* orthorhombic MgBe2S3 (310) (Cmc21): r²SCAN+rVV10 surface energy σ 0.7 J/m2
* orthorhombic SbC2N2F5 (041) (Cmcm): r²SCAN+rVV10 surface energy σ 0.2 J/m2
* monoclinic Cs7Ca2H11 (30-1) (C2/m): r²SCAN+rVV10 (remark: perhaps lowered by a distortion) surface energy σ 0.3 J/m2
* TiCdAl2As4 (I-4), (211) surface: r²SCAN (remark: perhaps lowered by a distortion) surface energy σ 0.8 J/m2
* orthorhombic HfW2O6 (310) (Pbcn): r²SCAN surface energy σ 0.8 J/m2
* tetragonal Sr3Sn4Se (211) (I4/mcm): r²SCAN+rVV10 surface energy σ 0.8 J/m2
* tetragonal TiPt5Al (113) (P4/mmm): r²SCAN surface energy σ 2.0 J/m2
* tetragonal CoPtP (111) (P4/nmm), spin polarization neglected: r²SCAN surface energy σ 1.4 J/m2
* Zr5Si2C2N6 (R-3m), (10-11) surface: r²SCAN surface energy σ 2.3 J/m2
* triclinic Na5Fe6O12 (114) (P-1): r²SCAN+U+rVV10 surface energy σ 0.7 J/m2
* tetragonal Sm5Pt2Sb (102) (I4/mcm): r²SCAN surface energy σ 1.0 J/m2
* hexagonal La3Y3IrGa2 (11-21) (P-62m): GGA-PBEsol surface energy σ 1.0 J/m2
* hexagonal Ru3B2 (10-10) (P63/mmc): r²SCAN surface energy σ 2.8 J/m2
* wurtzite MgSe (21-30): r²SCAN surface energy σ 0.5 J/m2
* trigonal Cu5O3 (01-12) (P-3m1): r²SCAN surface energy σ 0.4 J/m2
* orthorhombic Sr4Ti4O11 (001) (Amm2): r²SCAN surface energy σ 1.2 J/m2